DFT results

We ran DFT-LDA on a sheet of MoSeTe (space group P63mc) (1 layer) (remark: doubtful) and found that its E_vac − E_CBM is 3.60 eV.